ordered Ta₀.₅Nb₀.₅MoC in #156 by WC → density of states within about 0.2 eV of the Fermi level 0.358 states/eV per atom
Zr₆CN₃ in #146, ε_[0001] = +0.75%, uniaxial by LDA → density of states within about 0.2 eV of the Fermi level 0.625 states/eV per atom
Co₆PtNi in #187, ε_[0001] = -0.8%, uniaxial by PBEsol → density of states within about 0.2 eV of the Fermi level 0.693 states/eV per atom, spin polarisation near the Fermi level -52.48 %, largest spin moment on one atom 1.683 μB, energy relative to the unstrained cell 0.908 meV/atom, uniaxial stress, positive in tension -3.132 GPa
La₂RuScO₆ in #123 by PBEsol → density of states within about 0.2 eV of the Fermi level 0.371 states/eV per atom, spin polarisation near the Fermi level -11.54 %
ordered Hf₀.₅Zr₀.₅N in #164, in the unit cell of HfMoN₂ by WC → density of states within about 0.2 eV of the Fermi level 0.435 states/eV per atom, mean Fermi velocity 4.713 10⁵ m/s
Pt₂CuHg in #225 by LDA → density of states within about 0.2 eV of the Fermi level 0.259 states/eV per atom, mean Fermi velocity 7.666 10⁵ m/s
CoTi in #221, in the unit cell of CoAl by PBEsol → density of states within about 0.2 eV of the Fermi level 1.159 states/eV per atom, mean Fermi velocity 3.589 10⁵ m/s, spin polarisation near the Fermi level -1.88 %
BiRuO3 in R3c, +2.4% uniaxial strain along [0001], other dimensions held by PBEsol → density of states within about 0.2 eV of the Fermi level 0.669 states/eV per atom, energy relative to the unstrained cell 3.564 meV/atom, uniaxial stress, positive in tension 4.157 GPa